Computed values

Cu self-diffusion along the Σ13 (510)[001] symmetric tilt grain boundary in fcc Cu by RPBE (remark: the same calculation in r2SCAN missed its lab check) => activation energy Q for diffusion parallel to [001], incl. any defect formation 0.36 eV, activation energy Q for diffusion parallel to [1-50], incl. any defect formation 1.27 eV